Computed values

C<sub>4</sub>Si<sub>3</sub>Sn (No. 156) by LDA (remark: doubtful: it includes the strain energy of another functional's geometry) => enthalpy of formation 0.13 eV atom⁻¹
O<sub>8</sub>VW<sub>3</sub> (No. 8) by r²SCAN (remark: doubtful: it includes the strain energy of another functional's geometry) => enthalpy of formation -2.02 eV atom⁻¹